According to PET-MAD-S 1.6 (machine-learned potential), orthorhombic PdAuSn8 (space group C222) (ε_biax = +0.8% in the (010) plane) has an energy relative to the unstrained cell of 0.671 meV/atom and a mean in-plane stress, positive in tension of 0.547 GPa.

At the PBE level, rhombohedral FeLa2BiO6 (space group R-3) (uniaxial strain ∥ [1-100]: -1.6%) shows a net moment of 0.50 μB/atom.

At the PBE level, Pb2ZrTiO6 (space group R3m) shows a lattice constant a of 5.777 Å, a lattice constant c of 14.39 Å, a density of 7.778 g/cm³ and a mean distance to the nearest neighbour of 2.067 Å.

At the PET-OMAD-S (machine-learned potential) level, β-tin nitride (space group P63/m) shows an elastic constant C11 of 151.2 GPa, an elastic constant C12 of 109.3 GPa, an elastic constant C13 of 68.62 GPa, an elastic constant C33 of 238.1 GPa and an elastic constant C44 of -15.90 GPa.